Simulation summary

The recoil ejection of H from the surface of initially clean asymmetric-dimer Si(100)-p(2×2) with HF added to a coverage of 6.8 × 10¹⁴ cm⁻² (kick along the outward normal to the H atom, which has 1 H-Si bond to the surface and lies 1.88 Å below the highest atom, 1.18 nm² cell at 0 K) was studied in r²SCAN (remark: this method missed its lab check on differences between elements' cohesive energies), where its frozen-atom removal energy (to take neutral H far away with every atom frozen) equals 3.51 eV.
Within r²SCAN, the recoil ejection of F from the surface of initially adsorbate-free Mo(100) slab with F added at an areal density of 2.5 nm⁻² (kick along the outward normal to the F atom, which has 2 F-Mo bonds to the surface and is outermost, 0.79 nm² cell at 0 K) (remark: this method missed its lab check on differences between elements' cohesive energies) is found to have a frozen-atom removal energy (to take neutral F far away with every atom frozen) of 5.59 eV.
The recoil ejection of TiO3 from the surface of initially bare TiN(100) with 8.4 O_N substitutions per nm² (kick along the outward normal to the group TiO3 as a whole with ligands that it shared with its neighbours, which has 2 Ti-N and 12 O-Ti bonds to the surface and whose Ti lies 0.36 Å below the highest atom, 0.71 nm² cell at 0 K) was studied in r²SCAN+rVV10 on r²SCAN geometries (remark: not checked against measurements), where its frozen-atom removal energy (to take neutral TiO3 far away with every atom frozen) equals 21.57 eV.
The recoil ejection of F from the surface of α-cristobalite SiO2(101) (4.9 single Si–OH per nm²) modified with HF at 4.9 nm⁻² (kick along the outward normal to the F atom, which has no covalent bonds to the surface and lies 1.97 Å below the highest atom, 1.63 nm² cell at 0 K) was studied in r²SCAN+rVV10 on r²SCAN geometries (remark: not checked against measurements; it's an ion on the surface but leaves neutral, so this includes moving an electron), where its frozen-atom removal energy (to take neutral F far away with every atom frozen) equals 6.99 eV.